Computed values

crystal  space group  functional  density of electronic states g(E) within roughly 0.4 eV on either side of the Fermi level [states/eV per atom]
Ba3AlGaGeSi  Cc  DFT (LDA)  0.463